Q: What does r2SCAN give for HgCo(SeCN)4 in I-4?
A: The net magnetization is 0.11 T.

Q: What does HSE06 give for BaEuI4 in C2/c?
A: The theoretical direct gap Eg^dir is 3.74 eV and the theoretical Eg^SOC is 3.42 eV.

Task: estimate the r2SCAN+SOC result for CaLaNi10 in Pmmm.
Answer: magnetocrystalline anisotropy K 0.50 MJ/m³, E_MCA 0.051 meV per magnetic atom, magnetocrystalline anisotropy field μ₀H_A 4.2 T, κ (magnetic hardness) 2.68, theoretical maximum energy product 17 kJ/m³ and spin magnetization 0.29 T

Task: estimate the r2SCAN result for Li2AgHgF8 in P-1.
Answer: hole effective mass along [1−10] 0.93 m_e and hole eff. mass (3° from c) 9.9 m_e